Computed values

r2SCAN meta-GGA run on trigonal barium indium neptunium oxide (BaInNpO₆) (space group P-31c, #163) finished: barium electric field gradient (Vzz) = -6.67 ×10²¹ V/m², asymmetry parameter η of the Ba EFG tensor = 0.00, Ba quadrupolar coupling constant CQ (absolute value) = 38.1 MHz, highest zero-field quadrupole resonance frequency of the Ba nuclei = 19.0 MHz, indium electric field gradient (Vzz) = 3.42 ×10²¹ V/m², asymmetry parameter η of the In EFG tensor = 0.00